At the DFT-r2SCAN level, ZrVB$_{2}$O$_{6}$ (R$\bar{3}$) shows a bulk modulus B$_{0}$ of 160 GPa.
At the DFT-r2SCAN level, Ga$_{2}$Ru (Fddd) shows a bulk modulus B$_{0}$ of 180 GPa.
According to DFT-r2SCAN, TaTi$_{5}$ZrGdBa$_{8}$O$_{24}$ (Cm) has a bulk modulus B$_{0}$ of 124 GPa.
According to r²SCAN+rVV10, Mg$_{3}$K$_{2}$Cs$_{2}$F$_{10}$ (Cmce) has a bulk modulus B$_{0}$ of 42 GPa.